Calculated properties

| formula | space group | system | method | calculated VBM–CBM gap [eV] |
|---|---|---|---|---|
| Y3Ni2Si2 | Immm, orthorhombic | (010) slab, 6.1 Å film | optPBE-vdW | 0.00 |